Simulation summary

compound, system, theory, shortest P-Cu distance [Å], Bader charge of the P solute [e], "expansion normal to the boundary, relative to the clean one [Å]"
P in the Σ17 (410)[001] symmetrical tilt grain boundary of fcc Cu, "substituting for Cu, 3.79 solute atoms per nm²", DFT (r2SCAN), 2.27, -0.53, -0.03